{"compound": "L12 Pt3Lu", "system": "r2SCAN structure", "method": "LAK + Boltzmann transport with a constant mean free path", "remark": "the same calculation in r2SCAN missed its lab check", "initial slope dρ_H/dB of the ordinary Hall resistivity at 295 K (negative if electron-like) [×10⁻¹⁰ m³/C]": 3.29}